Q: What does r2SCAN give for W on C's site in C (Fd-3m) (in its lowest form at each charge)?
A: The relaxation volume of the defect with charge +1, electron chemical potential at the VBM is 15.3 Å^3, the trace of the relaxation volume tensor for q = +1, E_F at the CBM is 16.1 Å^3, the lowest (most negative or least positive) strain derivative of the formation energy among defect orientations, (001) biaxial tension, charge state +1, Fermi level at the valence band maximum is -815 meV/%, the largest (most positive) strain derivative of the formation energy among defect orientations, (001) biaxial tension, charge state +1, Fermi level at the valence band maximum is -678 meV/%, the rate of change of the formation energy with uniaxial-stress tensile strain along [110], q = +1, Fermi energy at the valence band edge, lowest value over orientations is -402 meV/% and the formation energy change per unit tensile strain under [110] uniaxial stress, highest value over orientations, q = +1, E_F at the valence band maximum is -335 meV/%.